LaCuOS (lanthanum copper oxysulfide) (space group P4/nmm), +0.5% biaxial strain in the (110) plane; DFT (PBE); lowest zone-center optical phonon frequency (negative if imaginary): 58.19 cm^-1; one-third of the trace of the high-frequency dielectric tensor: 7.356; directionally averaged long-wavelength refractive index: 2.712
Hf4Zr3Mn (space group Pmm2), +2.25% shear strain between [001] and [010]; BLYP; density of electronic states g(E) within roughly 0.2 eV on either side of the Fermi level: 1.007 states/eV per atom; spin polarization around the Fermi energy: 6.64 %; highest spin magnetic moment among all atomic sites: 3.284 Bohr magnetons